{"formula": "HfO2", "sg": "Pca21", "case": "Ta replacing Hf (TaHf), charge -1, spin 1, about C1 symmetry, nucleus: Hf with 7 O at 2.05 to 2.26 Å, 3.51 Å from the atom with the most spin", "xc": "DD-PBE0 on HSE06 geometries", "remark": "the electron may be partly the host's own", "integrated spin magnetization in the atom's Voronoi volume [electrons]": 0.007}